DFT results

[GGA-PBE] Rb4Sn9 (space group I4mm): net magnetic moment μ = 0.00 Bohr magnetons per atom
[r2SCAN+U] LiFeCrVO7 (space group P1): net magnetic moment μ = 0.00 Bohr magnetons per atom
[r²SCAN] pyrochlore Os2KO6: net magnetic moment μ = 0.00 Bohr magnetons per atom
[r²SCAN] YNi2O4 (yttrium nickel oxide) (space group I41/a) (remark: the magnetic order is undecided): net magnetic moment μ = 0.14 Bohr magnetons per atom
[rev-vdW-DF2] ordered CdTe0.5Se0.5 (space group R3m): net magnetic moment μ = 0.00 Bohr magnetons per atom
[r²SCAN] Ba2MgTeO6 (space group Fm-3m): net magnetic moment μ = 0.00 Bohr magnetons per atom
[r²SCAN] ZrMnAs2 (zirconium manganese arsenide) (space group I-42d): net magnetic moment μ = 0.00 Bohr magnetons per atom
[HSE06] Ba2TiReO6 (barium titanium rhenium oxide) (space group Fm-3m): net magnetic moment μ = 0.00 Bohr magnetons per atom